* HfZrH4 in C2/m, (010) surface, 7.0 Å film: LDA E_vac − E_F 3.30 eV
* Ge1 Ni1 Pt1 Si1 in #99: PBE calculated bandgap 0.00 eV
* Ga1 Li1 Mg2 in #225, (110)-oriented surface, 9.2 Å film: LDA average nearest-neighbor distance 2.808 angstrom, geometric slab thickness excluding atomic radii 7.255 angstrom, minimum atomic pair distance r_min 2.783 angstrom
* As2 Ga3 Sb1 in #8, Be-for-Ga substitution (site 2 of 6), 5.56% Be: PBEsol calculated highest occupied to lowest unoccupied eigenvalue gap 0.000 eV
* rock-salt VC, Ti-for-vanadium substitution, 1 in 16: r2SCAN energy of substitution -0.87 eV
* Hf1 O3 Sr1 in #63, N-for-O substitution (site 3 of 3), 8.33% N: r2SCAN lattice constant a 8.080 angstrom, unit-cell edge length b 8.301 angstrom, lattice constant c 8.190 angstrom, average distance from the impurity site to the 2 nearest atoms 2.156 angstrom, ΔV_atom/V_atom 1.053 %
* O5 Sb1 Ta1 in #6, F-for-O substitution (next to 2 Sb), 1 in 20: PBEsol energy of substitution -0.81 eV
* ordered Sc₀.₅Ga₀.₅N in #166, (112̄0)-oriented surface, 9.3 Å film: PBE ionization energy 4.00 eV
* I3 Pb1 Tl1 in #63, neutral I vacancy (site 2 of 2), 30-atom cell, from the pure elements: r2SCAN E_form 2.68 eV
* CuPt-ordered InAs₀.₅Sb₀.₅ in #160, (112̄0)-oriented surface, 4.4 Å film: vdW-DF-C09 ionization energy 4.90 eV
* LaPd2Sb2 in P4/nmm, (100) surface, 9.3 Å film: PBEsol E_surf 0.90 J/m2
* Al5 Ga1 N6 in #157, (101̄0)-oriented surface, 4.7 Å film: WC calculated bandgap 1.99 eV
* Ba2 Si1 in #225, (111)-oriented surface, 13.9 Å film: r2SCAN E_surf 0.34 J/m2
* GaAl2Bi3 in Imm2, (010) surface, 20.2 Å film: r2SCAN average nearest-neighbor distance 2.748 angstrom, geometric slab thickness excluding atomic radii 18.58 angstrom, minimum atomic pair distance r_min 2.724 angstrom
* Cd3 Hg3 S2 Se1 Te3 in #8: r2SCAN+D4 mean atomic volume 30.7 Å³ per atom
* Li4ZrO4 in Cmcm, N substituting for O (site 1 of 2), 6.25% N: PBEsol net magnetic moment of the simulation cell (spin only) 0.999 μ_B, largest atomic spin magnetic moment 0.520 μ_B
* Ga1 Li1 S2 in #33, (100)-oriented surface, 9.8 Å film: PBE0@PBE ionization energy 7.22 eV
* Mo2 N2 Sb1 Ta1 in #99, (110)-oriented surface, 8.7 Å film: PBEsol average nearest-neighbor distance 2.183 angstrom, geometric slab thickness excluding atomic radii 9.204 angstrom, minimum atomic pair distance r_min 1.872 angstrom
* CoNiB in Ima2, (010) surface, 4.9 Å film: r2SCAN net spin moment 0.46 μB/atom
* As1 Ga2 N1 in #115: r2SCAN calculated bandgap 0.00 eV
* Mo1 S2 Se2 W1 in #6, isolated sheet, 2 layers: PET-OMAD-S+D3(BJ) (machine-learned potential) energy of cleavage 0.92 J/m2
* Cs2Se3 in Cmc21, (100) surface, 12.2 Å film: PW91 (remark: doubtful: it includes the strain energy of another functional's geometry) E_surf 0.15 J/m2
* Al1 Ga4 In1 N6 in #8, (010)-oriented surface, 4.9 Å film: PBE0@PBE ionization energy 6.91 eV
* In4As2NSb in Pm: LDA enthalpy of formation -0.08 eV atom⁻¹
* Bi3 Co1 in #62, In-for-Bi substitution (site 3 of 3), 8.33% In: r2SCAN density of states N(E) averaged over approximately E_F ± 0.4 eV 0.592 states/eV per atom
* YScCl6 in R3: PET-OMAD-S+D3(BJ) (machine-learned potential) (remark: without LO-TO splitting) highest Γ-point phonon frequency 319 cm⁻¹
* Al2InGaO6 in R3: PBE mean atomic volume 10.0 Å³ per atom
* Mg3 S2 Se2 Zn1 in #65: PBEsol mean atomic volume 18.5 Å³ per atom
* Hf1 S1 Se3 Ti1 in #6, isolated sheet, 1 layer: PBE+D3(BJ) average nearest-neighbor distance 2.531 angstrom, thickness between the outermost atoms 3.257 angstrom, lattice constant a 3.583 angstrom, unit-cell edge length b 12.40 angstrom
* Co2 Cu1 in #139: RPBE density of states N(E) averaged over approximately E_F ± 0.4 eV 0.968 states/eV per atom, spin polarization ratio near the Fermi energy -65.35 %, largest atomic spin magnetic moment 1.623 μ_B
* Ca2 In1 in #62, (010)-oriented surface, 8.0 Å film: PBEsol (remark: doubtful) density of states N(E) averaged over approximately E_F ± 0.2 eV 0.950 states/eV per atom
* LaY2N3 in P-3m1, S substituting for N (next to 3 La and 3 Y), 1 in 12: WC (remark: doubtful: it includes the strain energy of another functional's geometry) energy of substitution -0.37 eV